Computed values

antipolar orthorhombic (Pbca) Hf0.5Zr0.5O2 with Sc on 6.25% of the cation sites and compensating vacancies on 1.56% of the O sites, clamped to the polar phase's (001) plane at +3% biaxial strain, in its own lowest orientation, one quasi-random Hf15Zr15Sc2O63 cell by HSE06 on r2SCAN+rVV10 geometries (remark: not checked against measurements) -> HOMO offset relative to the polar Pca2_1 film, with levels aligned at the anions -0.03 eV, CBO with respect to the polar Pca21 film, aligned at the anions 0.10 eV
HfO$_{2}$ in the tetragonal P42/nmc phase with 6.25% cerium substitution on the cation sublattice, lattice-matched to the polar phase's (111) plane under 0% biaxial strain, own minimum-energy orientation, cation disorder from a single Hf$_{30}$Ce$_{2}$O$_{64}$ SQS by HSE06 on r2SCAN+rVV10 geometries (remark: not checked against measurements) -> HOMO offset relative to the polar Pca2_1 film, with levels aligned at the anions -0.19 eV, CBO with respect to the polar Pca21 film, aligned at the anions 0.07 eV
vacancy-compensated Mg-doped ZrO$_{2}$ (monoclinic, P21/c) with 3.12% Mg on cation sites and 1.56% vacancies on O sites, lattice-matched to the polar phase's (111) plane under +2% biaxial strain, own minimum-energy orientation, cation disorder from a single Zr$_{31}$MgO$_{63}$ SQS by HSE06 on r2SCAN+rVV10 geometries (remark: not checked against measurements) -> HOMO offset relative to the polar Pca2_1 film, with levels aligned at the anions -0.18 eV, CBO with respect to the polar Pca21 film, aligned at the anions -0.17 eV
Ca-doped, O-deficient tetragonal HfO$_{2}$ (P42/nmc) with Ca on 3.12% of cation sites and compensating vacancies on 1.56% of O sites, lattice-matched to the polar phase's (001) plane under 0% biaxial strain, own minimum-energy orientation, cation disorder from a single Hf$_{31}$CaO$_{63}$ SQS by HSE06 on r2SCAN+rVV10 geometries (remark: not checked against measurements) -> HOMO offset relative to the polar Pca2_1 film, with levels aligned at the anions -0.06 eV, CBO with respect to the polar Pca21 film, aligned at the anions 0.53 eV